PBEsol predicts that the step along [001] on the (110) surface of NiAl [Pm-3m] (unreconstructed, one layer high, from the vicinal (430) surface with terraces 14.2 Å wide, second lowest-energy edge termination in PBEsol at midway chemical potentials, whose least coordinated atom is Ni with 8 neighbours, with 0.5 fewer Al atoms per period than the crystal and its terraces would have, for the Al atom with 13 neighbours within 2.98 Å) has an outward displacement from the bulk site (normal to the vicinal surface) of 0.01 Å and a mean change in its bond lengths from the bulk of -0.3 %.